| Crystal | Symmetry | Case | Method | Remark | Result |
|---|---|---|---|---|---|
| solid Mg(C6H8B)2 (C6H8B has SMILES CB1C=C[CH-]C=C1) | - | molecular crystal, SG P21/c, 2 f.u./primitive cell | r2SCAN-D4//rev-vdW-DF2 | the same calculation in rev-vdW-DF2 missed its lab check on differences between like compounds | static sublimation energy without vibrational contributions 86.0 kJ mol⁻¹; Δ$_{sub}$H at 298 K 80.2 kJ mol⁻¹; D4 London dispersion contribution to the sublimation energy (no vibrations) 52.2 kJ mol⁻¹ |
| tetragonal TiAlN$_{2}$ | I4$_{1}$/amd | interstitial B (B$_{i}$) diffusion, B pushing N off its site, fastest direction lying in (001), partial pressures of B$_{2}$H$_{6}$ and H$_{2}$ both 1 bar, treated as dilute with compound formation neglected | r2SCAN + harmonic transition-state theory | not checked against measurements | log10 permeability in atoms/(m·s) at 100 °C -59.9; log10 permeability in atoms/(m·s) at 400 °C -21.2; log10 permeability in atoms/(m·s) at 800 °C -3.0 |
| near-interface C_O plus H in an a-SiO$_{2}$/a-InGaZnO$_{4}$ stack | - | 1.7 angstroms inside the InGaZnO$_{4}$ (amorphous) from interface 1 | DFT-HSE06 | one site in one model; includes a wider rearrangement of the stack; an unsure charge correction; not checked against measurements | binding energy of H relative to a free H atom (positive if bound), charge state +5 before and after binding 4.25 eV |
| interstitial N$_{2}$ molecule in InGaZnO$_{4}$ (amorphous, 3 K/ps cooling) | - | void-adjacent site average | HISS + transition-state theory with r2SCAN prefactors | a learned potential made the glass; not checked against measurements; a lower hop is often missed; one hop doesn't show how mobile it is | log10(Γ/s⁻¹) for N$_{2}$ site-to-site hopping via the lowest barrier, q = 0, T = 100 °C -10.9; log10(Γ/s⁻¹) for N$_{2}$ site-to-site hopping via the lowest barrier, q = 0, T = 250 °C -4.1; log10(Γ/s⁻¹) for N$_{2}$ site-to-site hopping via the lowest barrier, q = 0, T = 400 °C -0.3 |
| Li on Ni's site in amorphous Ni60Nb40 | - | mean over sites | DFT-r2SCAN | not checked against measurements; a learned potential made the glass; only 2 sites gave a value | E$_{sub}$ (vs. bulk Li and bulk Ni) 1.13 eV |
| bare, unpassivated (1-102) surface of the α polymorph of Al$_{2}$O$_{3}$ | - | S atom (in C2H5S; bonded to C, and to Al of the surface; accepting an H bond from O) of reacted EtSH (split into C2H5S (on Al) and H (on O)), θ = 0.82 nm⁻² | r2SCAN ΔSCF on r2SCAN+rVV10 geometries | its lab check passed, but had no case like this; other products may be lower | S 2p3/2 BE (vs. E$_{vac}$ of the adsorbate-free surface, one-point calibration to experiment) 166.67 eV |
| the gas-phase dissociative ionization e⁻ + PH(NEtMe)2 → P(NEtMe)2⁺ + H + 2 e⁻ | - | - | CCSD(T)//ωB97X-D3(BJ) | not checked against measurements | 0 K thermochemical threshold energy 8.53 eV |
| a-InGaZnO (In:Ga:Zn = 3:2:1) | - | O atom (neighbours Ga at 1.92 Å (which has 5 O), In at 2.17 Å (6 O), In at 2.20 Å (5 O), In at 2.32 Å (5 O)), undefected host, quenched structure no. 1, broadening width 1 eV, energies corrected to reproduce the experimental peak in ZnO | r2SCAN with a full core hole | not checked against measurements; a learned potential made the glass | O K-edge σ$_{abs}$ at peak 1 of 2 1.33 Mb; maximum cross-section σ$_{max}$ of O K-edge absorption peak 2 of 2 0.76 Mb |